Calculated properties

## C dangling bond (backed by three Si, a C adatom over a second-layer C) near the interface of SiO2 on the polar faces of 4H-SiC, 0.5 Å into the amorphous SiO2 from interface 1, the Si face, (0001), of 4H-SiC against SiO2, total charge 0, reaction: C• + H2 → C-H + H
HSE06 results
remark: one path at one site in one model; the released atom ends up bonded, not free; this method missed its lab check
forward activation energy: 0.54 eV
Ea,rev: 2.71 eV
energy of the final state relative to the initial state: -2.18 eV

## threefold-coordinated Si atom bonded to two O and one Si near the interface of SiO2 on Si0.75Ge0.25(110) strained to the in-plane lattice constant of Si, 1.4 Å into the amorphous SiO2 from interface 1, total charge 0, reaction: Si• + HCl → Si-Cl + H
LC-ωPBE results
remark: one path at one site in one model; not checked against measurements
forward activation energy: 0.86 eV
Ea,rev: 1.08 eV
energy of the final state relative to the initial state: -0.22 eV